Simulation summary

According to DFT (r2SCAN), tetragonal Ni5Pd (space group P4/mmm, tetragonal) (spins ferromagnetic) has a density of states within about 0.2 eV of the Fermi level of 1.277 states/eV per atom, a spin polarisation near the Fermi level of -76.30 % and a largest spin moment on one atom of 0.811 μB.

At the PBEsol+SOC level, Pu3Si2 (space group P4/mbm) shows a density of states within about 0.2 eV of the Fermi level of 3.323 states/eV per atom, a largest spin moment on one atom of 4.755 μB and a largest orbital moment on one atom, in size of 2.467 μB.

According to DFT (PBEsol), orthorhombic Au6CdBi (space group Pmm2, orthorhombic) has a density of states within about 0.2 eV of the Fermi level of 0.241 states/eV per atom.

At the WC level, monoclinic Y4SnGeSe2 (space group P2/m, monoclinic) shows a density of states within about 0.2 eV of the Fermi level of 0.260 states/eV per atom.

At the hybrid DFT (HSE06) level, orthorhombic LaZn4Ga2 (space group Cmmm, orthorhombic) (at 5 GPa) shows a density of states within about 0.2 eV of the Fermi level of 0.262 states/eV per atom.

At the HSEsol level, tetragonal ScCu2GeP (space group I4mm, tetragonal) (on the lattice of YCu2GeP) shows a density of states within about 0.2 eV of the Fermi level of 0.425 states/eV per atom.

At the r2SCAN+rVV10 level, V5AlC2 (space group Immm) shows a density of states within about 0.2 eV of the Fermi level of 0.483 states/eV per atom.

According to DFT (PBEsol), trigonal PtNiCu2Al6 (space group P3m1, trigonal) (+1% biaxial strain in the (0001) plane, other dimensions held) has a density of states within about 0.2 eV of the Fermi level of 0.196 states/eV per atom, an energy relative to the unstrained cell of 2.679 meV/atom and a mean in-plane stress, positive in tension of 2.947 GPa.

According to DFT (r2SCAN), rhombohedral BaNiCu2 (space group R-3m, rhombohedral) has a density of states within about 0.2 eV of the Fermi level of 0.557 states/eV per atom, a mean Fermi velocity of 4.668 10⁵ m/s, a shear modulus (Hill average) of 22.56 GPa, a Young's modulus (Hill average) of 60.51 GPa, an elastic constant C11 of 143.8 GPa and an elastic constant C12 of 56.10 GPa.

According to hybrid DFT (HSE06), cubic Ti6Ga2N (space group Fm-3m, cubic) has a density of states within about 0.2 eV of the Fermi level of 0.979 states/eV per atom.

At the DFT (LDA) level, VRh3 (space group Pm-3m) shows a density of states within about 0.2 eV of the Fermi level of 0.575 states/eV per atom and a mean Fermi velocity of 5.011 10⁵ m/s.

At the SG4 level, tetragonal Ca2Au5Al2 (space group P4/mmm, tetragonal) (-1% biaxial strain in the (100) plane) (remark: doubtful) shows a density of states within about 0.2 eV of the Fermi level of 0.411 states/eV per atom.